Calculated properties

AlN(10-10) (clean surface), surface Al atom (bonded to 3 N, and to Ru of the adsorbate; 0.2 Å below the adsorbate-free surface's top heavy atom; one of 2 alike) beside adsorbed RuCp2 (with a ligand detached from its metal), at a coverage of 1.08/nm² by PBEsol ΔSCF on r²SCAN+rVV10 geometries (remark: its lab check passed, but had no case like this; partly dissociated, with a bond stretched by over 18%) → Al 2p3/2 binding energy shift relative to the substrate peak 0.68 eV
hydroxylated α-Al2O3(1-102), with 4.1 terminal OH and 4.1 bridging OH per nm², surface Al atom (bonded to 5 O, and to S of the adsorbate; 1.6 Å below the adsorbate-free surface's top heavy atom) beside intact adsorbed EtSH, coverage 0.82 per nm² by HSE06 ΔSCF on r²SCAN+rVV10 geometries (remark: its lab check passed, but had no case like this; at best metastable, as a reacted form is lower) → Al 2p3/2 binding energy shift relative to the substrate peak 0.13 eV
low-cristobalite SiO2 (101) facet terminated by single silanols at 4.9/nm², Al atom (bonded to 3 C, and to O of the surface) of intact adsorbed Al(tBu)3, at a coverage of 0.61/nm² by r²SCAN ΔSCF on r²SCAN+rVV10 geometries (remark: not checked against measurements) → core-level Al 2p3/2 binding-energy shift (relative to Al bonded to 3 C in gaseous Al(tBu)3) -1.07 eV, initial-state part of the Al 2p3/2 shift (relative to Al bonded to 3 C in gaseous Al(tBu)3) -0.47 eV, final-state (screening) part of the Al 2p3/2 shift (relative to Al bonded to 3 C in gaseous Al(tBu)3) -0.60 eV